Within r2SCAN with HSE06's shift, amorphous Ta76Ti24 oxide (remark: a learned potential made the glass) is found to have a calculated Tauc gap of 4.32 eV and a real part of the refractive index at 633 nm of 2.173.
a-Hf0.36La0.26Si0.26Ti0.12O1.87 was studied in r2SCAN (remark: a learned potential made the glass), where its static dielectric constant ε0 equals 16.2.
Within r2SCAN+rVV10, a-Ta0.74Al0.16Zr0.1O2.29 (remark: a learned potential made the glass) is found to have a material density of 6.772 g/cc, a Young modulus of 91.0 GPa, a mean cationic coordination number ⟨CN⟩ of 5.41, a bond length averaged over all bonds of 1.946 Å and a per-atom formation energy of -3.10 eV per atom.
Within r2SCAN, amorphous Ga45In45Zn10 oxide (remark: a learned potential made the glass) is found to have a static dielectric constant ε0 of 14.9.